According to OFR2, Ge2SbTe4 (P-1) has a DOS near E<sub>F</sub> (about ±0.4 eV) of 0.353 states/eV per atom.

At the r2SCAN+D3(BJ) level, the neutral H<sub>i</sub> defect in PtTaSSe<sub>3</sub> (P3m1, No. 156) (periodic cell with 24 atoms) shows a DOS near E<sub>F</sub> (about ±0.4 eV) of 0.307 states/eV per atom.

At the PBEsol level, the neutral Ag<sub>Au</sub> defect (next to 4 Ag and 8 Au) in Au<sub>2</sub>Ag intermetallic (I4<sub>1</sub>/amd, No. 141) (periodic cell with 24 atoms) (remark: doubtful) shows a DOS near E<sub>F</sub> (about ±0.4 eV) of 0.309 states/eV per atom.

At the PBEsol level, the neutral Ir<sub>Rh</sub> defect in plutonium iridium rhodium boride Pu<sub>2</sub>Ir<sub>3</sub>Rh<sub>3</sub>B<sub>4</sub> (P6/mmm, No. 191) (periodic cell with 24 atoms) shows a DOS near E<sub>F</sub> (about ±0.4 eV) of 1.059 states/eV per atom, a spin polarisation in the vicinity of the Fermi level of 74.83 %, a net μ<sub>spin</sub> per cell of 20.84 Bohr magnetons and a maximum local spin moment of 4.819 Bohr magnetons.

According to HSEsol, a neutral B interstitial in Ba3Cu4P4 (P-3m1) (33-atom cell) has a DOS near E<sub>F</sub> (about ±0.4 eV) of 0.203 states/eV per atom.

At the rVV10 level, the hafnium niobium telluride Hf<sub>2</sub>NbTe<sub>6</sub> (C2/m, No. 12) shows a DOS near E<sub>F</sub> (about ±0.4 eV) of 0.524 states/eV per atom, a G<sub>VRH</sub> of 14.07 GPa, an E<sub>Hill</sub> of 36.39 GPa and a ν (Hill average) of 0.293.

At the PBEsol level, the Si<sub>As</sub> defect in titanium arsenide Ti<sub>4</sub>As<sub>3</sub> (I-43d, No. 220) (1 in every 12 substituted) shows a DOS near E<sub>F</sub> (about ±0.4 eV) of 0.758 states/eV per atom.

According to r2SCAN, Zr substituting for Hf in Hf2Ti3Si4 (P21/c) (1 in 8) has a DOS near E<sub>F</sub> (about ±0.4 eV) of 0.558 states/eV per atom.

At the PBEsol level, CaNi<sub>4</sub>Ga<sub>6</sub> intermetallic (P-6m2, No. 187) shows a DOS near E<sub>F</sub> (about ±0.4 eV) of 0.404 states/eV per atom, a G<sub>VRH</sub> of 48.74 GPa, an E<sub>Hill</sub> of 128.6 GPa, an elastic tensor component C<sub>11</sub> of 178.1 GPa, an elastic tensor component C<sub>12</sub> of 92.86 GPa and an elastic tensor component C<sub>13</sub> of 82.44 GPa.

According to PBEsol, ScMo<sub>2</sub>In<sub>4</sub> intermetallic (I4/mmm, No. 139) has a DOS near E<sub>F</sub> (about ±0.4 eV) of 0.596 states/eV per atom, a G<sub>VRH</sub> of 48.79 GPa, an E<sub>Hill</sub> of 129.2 GPa, an elastic tensor component C<sub>11</sub> of 163.6 GPa, an elastic tensor component C<sub>12</sub> of 133.0 GPa and an elastic tensor component C<sub>13</sub> of 69.68 GPa.

At the LDA level, V3Te2 (I4/mmm) shows a DOS near E<sub>F</sub> (about ±0.4 eV) of 0.725 states/eV per atom.

At the MS-PBEl level, the neutral Va<sub>Ni</sub> defect (8-fold site) in YNi<sub>4</sub>Ga<sub>6</sub> intermetallic (P-6m2, No. 187) (periodic cell with 33 atoms) shows a DOS near E<sub>F</sub> (about ±0.4 eV) of 0.383 states/eV per atom.

At the rev-vdW-DF2 level, the tantalum niobium vanadium carbide Ta<sub>2</sub>Nb<sub>2</sub>V<sub>3</sub>C<sub>7</sub> (R-3m, No. 166) shows a DOS near E<sub>F</sub> (about ±0.4 eV) of 0.468 states/eV per atom.

At the r2SCAN+SOC level, Ir<sub>2</sub>BaBP (I4mm, No. 107) shows a DOS near E<sub>F</sub> (about ±0.4 eV) of 0.269 states/eV per atom.

According to PBEsol, the neutral O<sub>i</sub> defect in calcium rhodium nickel silicide CaRhNiSi<sub>2</sub> (I-4m2, No. 119) (periodic cell with 25 atoms) has a DOS near E<sub>F</sub> (about ±0.4 eV) of 0.495 states/eV per atom.

At the r2SCAN level, the Cd<sub>Ga</sub> defect in calcium zinc gallium silicide CaZn<sub>2</sub>GaSi (I-4m2, No. 119) (1 in every 5 substituted) shows a DOS near E<sub>F</sub> (about ±0.4 eV) of 0.249 states/eV per atom.